Simulation summary

- SrLi2Pt (space group Cmcm): v2-sregTM density of electronic states g(E) within roughly 0.2 eV on either side of the Fermi level 0.312 states/eV per atom
- trigonal CV2 (space group P-3m1), +2.4% uniaxial strain along [0001], other dimensions held: HSE06 density of electronic states g(E) within roughly 0.2 eV on either side of the Fermi level 0.299 states/eV per atom, mean carrier speed at the Fermi energy 2.621 10⁵ m/s, strain-induced change in total energy 9.317 meV atom⁻¹, σ (uniaxial, tension positive) 10.93 GPa
- tetragonal Rh2MnIn (space group P4/mmm): PBEsol density of electronic states g(E) within roughly 0.2 eV on either side of the Fermi level 0.602 states/eV per atom, mean carrier speed at the Fermi energy 2.968 10⁵ m/s, spin polarisation in the vicinity of the Fermi level 46.57 %, maximum atom-resolved spin moment 3.654 Bohr magnetons, E_MCA (positive: easy axis, negative: easy plane) 0.018 meV atom⁻¹, magnetocrystalline anisotropy energy density (positive for an easy axis) 0.194 MJ/m³
- hexagonal PbCuSc (space group P-62m): r2SCAN density of electronic states g(E) within roughly 0.2 eV on either side of the Fermi level 0.178 states/eV per atom
- monoclinic GaCoSc2Ge (space group C2/m), on the lattice of Sc2CoSiGe: r²SCAN+rVV10 density of electronic states g(E) within roughly 0.2 eV on either side of the Fermi level 0.617 states/eV per atom
- tetragonal NiPd2Fe4Mn (space group P4/mmm), +2.4% uniaxial strain along [100], other dimensions held: r2SCAN density of electronic states g(E) within roughly 0.2 eV on either side of the Fermi level 0.665 states/eV per atom, spin polarisation in the vicinity of the Fermi level -60.24 %, maximum atom-resolved spin moment 3.608 Bohr magnetons, strain-induced change in total energy 6.231 meV atom⁻¹, σ (uniaxial, tension positive) 6.022 GPa
- cubic AuRuTaMg (space group F-43m): HSE03 density of electronic states g(E) within roughly 0.2 eV on either side of the Fermi level 0.589 states/eV per atom, mean carrier speed at the Fermi energy 4.637 10⁵ m/s
- CoPt3Pd4 (space group C2/m): r²SCAN+rVV10 density of electronic states g(E) within roughly 0.2 eV on either side of the Fermi level 1.050 states/eV per atom, spin polarisation in the vicinity of the Fermi level -31.92 %, maximum atom-resolved spin moment 2.309 Bohr magnetons
- YbPdAs (space group P-62m), at 2 GPa: LAK (remark: doubtful: the pseudopotential, basis or grid may have caused an error) density of electronic states g(E) within roughly 0.2 eV on either side of the Fermi level 0.479 states/eV per atom
- TiV2Cu (space group P4mm): PBEsol+SOC density of electronic states g(E) within roughly 0.2 eV on either side of the Fermi level 1.172 states/eV per atom, mean carrier speed at the Fermi energy 2.435 10⁵ m/s
- ZrVW (space group Imma): LDA density of electronic states g(E) within roughly 0.2 eV on either side of the Fermi level 1.197 states/eV per atom
- V2MoNi (space group P4/mmm), at 1.5 GPa: HSE12s density of electronic states g(E) within roughly 0.2 eV on either side of the Fermi level 0.841 states/eV per atom
- cubic AsTe (space group Fm-3m), +0.5% uniaxial strain along [001]: HSE06 density of electronic states g(E) within roughly 0.2 eV on either side of the Fermi level 0.470 states/eV per atom, mean carrier speed at the Fermi energy 16.42 10⁵ m/s, strain-induced change in total energy 0.176 meV atom⁻¹, σ (uniaxial, tension positive) 0.596 GPa
- TaPt2S3Se3 (space group P3m1): HSE06+D3(BJ) density of electronic states g(E) within roughly 0.2 eV on either side of the Fermi level 0.178 states/eV per atom
- rhombohedral W3Ti2 (space group R-3m): HSE06 density of electronic states g(E) within roughly 0.2 eV on either side of the Fermi level 0.806 states/eV per atom
- tetragonal BiY2C2 (space group I4/mmm), on the lattice of Y2BiO2: revTPSS density of electronic states g(E) within roughly 0.2 eV on either side of the Fermi level 0.738 states/eV per atom
- tetragonal Ga2CuPdCa (space group I-4m2), at 2.5 GPa: SCAN density of electronic states g(E) within roughly 0.2 eV on either side of the Fermi level 0.444 states/eV per atom
- cubic Mn4NbTi (space group F-43m): PBEsol density of electronic states g(E) within roughly 0.2 eV on either side of the Fermi level 1.416 states/eV per atom, spin polarisation in the vicinity of the Fermi level -0.34 %, maximum atom-resolved spin moment 0.547 Bohr magnetons
- rhombohedral MoNbS4 (space group R3m), at 3 GPa: rev-vdW-DF2 (remark: doubtful: the average over energy may be far from the value at the Fermi level itself, and can even change the other way) density of electronic states g(E) within roughly 0.2 eV on either side of the Fermi level 0.429 states/eV per atom
- tetragonal Cd2Co3 (space group P4/mmm): PBEsol density of electronic states g(E) within roughly 0.2 eV on either side of the Fermi level 1.621 states/eV per atom, spin polarisation in the vicinity of the Fermi level -79.46 %, maximum atom-resolved spin moment 1.799 Bohr magnetons
- rhombohedral Sc2GeAt2 (space group R-3m), -3% biaxial strain in the (0001) plane: r²SCAN+D3(BJ) density of electronic states g(E) within roughly 0.2 eV on either side of the Fermi level 0.154 states/eV per atom, strain-induced change in total energy 18.73 meV atom⁻¹, average of the two in-plane principal stresses (tension taken as positive) -3.327 GPa
- tetragonal Al3Ni2Ru3Ti2 (space group P4mm): r²SCAN+rVV10 density of electronic states g(E) within roughly 0.2 eV on either side of the Fermi level 0.311 states/eV per atom
- tetragonal Ga4Ta2Sc (space group I4/mmm), +1.5% biaxial strain in the (001) plane: r²SCAN+SOC density of electronic states g(E) within roughly 0.2 eV on either side of the Fermi level 0.362 states/eV per atom, strain-induced change in total energy 6.811 meV atom⁻¹, average of the two in-plane principal stresses (tension taken as positive) 4.176 GPa
- monoclinic Ir2Nb (space group C2/m): AM05 density of electronic states g(E) within roughly 0.2 eV on either side of the Fermi level 0.914 states/eV per atom
- trigonal InCu6Ba2 (space group P-3m1): HISS density of electronic states g(E) within roughly 0.2 eV on either side of the Fermi level 0.373 states/eV per atom
- tetragonal Al2Cu3Mn (space group P4/mmm): PBEsol (remark: not the ground state) density of electronic states g(E) within roughly 0.2 eV on either side of the Fermi level 0.400 states/eV per atom, spin polarisation in the vicinity of the Fermi level -29.75 %, maximum atom-resolved spin moment 3.462 Bohr magnetons, orbital contribution to the magnetic moment of the most magnetic element 0.004 Bohr magnetons
- monoclinic Ti2NiS4 (space group C2/m), at 2 GPa: TM density of electronic states g(E) within roughly 0.2 eV on either side of the Fermi level 0.318 states/eV per atom
- rhombohedral TaCoNi2O6 (space group R3): PBEsol density of electronic states g(E) within roughly 0.2 eV on either side of the Fermi level 0.679 states/eV per atom, spin polarisation in the vicinity of the Fermi level -85.01 %, maximum atom-resolved spin moment 2.620 Bohr magnetons
- hexagonal NiCoSi (space group P63/mmc): revTPSS density of electronic states g(E) within roughly 0.2 eV on either side of the Fermi level 0.724 states/eV per atom
- tetragonal Au2PtTi3 (space group P4/mmm): r2SCAN density of electronic states g(E) within roughly 0.2 eV on either side of the Fermi level 1.091 states/eV per atom, spin polarisation in the vicinity of the Fermi level 34.36 %, maximum atom-resolved spin moment 1.011 Bohr magnetons
- tetragonal NiPt2Fe (space group P4/mmm), -0.75% biaxial strain in the (001) plane: LDA density of electronic states g(E) within roughly 0.2 eV on either side of the Fermi level 0.972 states/eV per atom, mean carrier speed at the Fermi energy 2.964 10⁵ m/s, spin polarisation in the vicinity of the Fermi level -55.62 %, maximum atom-resolved spin moment 3.040 Bohr magnetons
- hexagonal SnFeU (space group P-62m): PBEsol (remark: doubtful) density of electronic states g(E) within roughly 0.2 eV on either side of the Fermi level 1.487 states/eV per atom, spin polarisation in the vicinity of the Fermi level 78.36 %, maximum atom-resolved spin moment 1.538 Bohr magnetons